Task: estimate the rev-vdW-DF2 result for cyclo[CCHCHCHCH] adsorbed on Si/Ti-terminated C54-TiSi2(131) (axes a < b < c).
Answer: net atoms-in-molecules (AIM) charge of the adsorbate -1.17 e, adsorption-induced work function change at a coverage of one adsorbate per 1.11 nm² -0.13 eV and ω$_{max}$ of the adsorbate (harmonic) 3140 cm⁻¹

Task: estimate the r2SCAN+rVV10 result for NH$_2$ adsorbed on an α-cristobalite SiO$_2$(101) slab carrying 4.9 OCH$_3$ per nm² (non-dissociative adsorption, θ = 0.61 nm⁻²) (remark: at best metastable, as a reacted form is lower in r2SCAN+rVV10).
Answer: net QTAIM charge of the adsorbate -0.01 e, adsorption-induced vacuum level shift 0.36 eV and absolute Hirshfeld spin moment of the adsorbate 0.94 μ_B

Q: What does rev-vdW-DF2 give for NO adsorbed on Rh(111) precovered with 1.9 acac per nm² (1.57 nm² cell, acac: acetylacetonate)?
A: The net atoms-in-molecules (AIM) charge of the adsorbate is -0.51 e, the work function shift upon adsorption is 0.10 eV and the ω$_{max}$ of the adsorbate (harmonic) is 1464 cm⁻¹.

Q: What does rev-vdW-DF2 give for COOH on CO-precovered Ru(10$\bar{1}$5) (8.9 CO/nm²) (1.35 nm² of surface per periodic cell) (remark: the layer rearranges into a higher form than its reference, and a lower one may exist; the search may have missed a lower arrangement of the layer)?
A: The net atoms-in-molecules (AIM) charge of the adsorbate is -0.30 e, the work function shift upon adsorption is -0.48 eV and the ω$_{max}$ of the adsorbate (harmonic) is 3495 cm⁻¹.

Task: estimate the rev-vdW-DF2 result for CH2CC adsorbed on Si/Ti-terminated Ti5Si3(0001) (remark: the program warned about an electronic state).
Answer: net atoms-in-molecules (AIM) charge of the adsorbate -1.69 e, adsorption-induced work function change at a coverage of one adsorbate per 1.44 nm² 0.04 eV and ω$_{max}$ of the adsorbate (harmonic) 3098 cm⁻¹

Task: estimate the rev-vdW-DF2 result for Rh(CH2CHCH2)(CO)2 adsorbed on Al/Rh-terminated RhAl(110) precovered with 15.8 Rh per nm² (1.01 nm² cell) (remark: it may split as it lands).
Answer: net atoms-in-molecules (AIM) charge of the adsorbate -0.27 e, work function shift upon adsorption -0.31 eV and ω$_{max}$ of the adsorbate (harmonic) 3114 cm⁻¹

Task: estimate the rev-vdW-DF2 result for NO adsorbed on Mo(110) precovered with 8.9 Cl per nm² (1.12 nm² cell).
Answer: net atoms-in-molecules (AIM) charge of the adsorbate -1.33 e, work function shift upon adsorption 0.07 eV and ω$_{max}$ of the adsorbate (harmonic) 817 cm⁻¹

Task: estimate the rev-vdW-DF2 result for Co(CH$_2$CHCH$_2$)(CO)$_3$ adsorbed on the Si-terminated CoSi$_2$(111) surface pre-covered by 8.1 Cl nm⁻² (1.49 nm² of surface per periodic cell) (remark: the surface itself rearranges).
Answer: net atoms-in-molecules (AIM) charge of the adsorbate 0.14 e, work function shift upon adsorption -0.30 eV and ω$_{max}$ of the adsorbate (harmonic) 3133 cm⁻¹